zinc-blende HgSe, under biaxial strain of +4.5% in the (001) plane, other dimensions fixed / r²SCAN / lowest zone-center optical phonon frequency (negative if imaginary): 85.49 cm-1
ZrNb2CN2 (space group P3m1) / PET-OMAD-S (machine-learned potential) (remark: without LO-TO splitting) / ω_max(Γ): 621 cm-1
Mg2HgSn2S5 (space group I4/mmm) / PET-OMat-S (machine-learned potential) / atomic volume: 22 Å³/atom
Ca3ZnO4 (calcium zinc oxide) (space group Imm2) / MACE-MPA-0 (machine-learned potential) / ΔEf: -2.6 eV/atom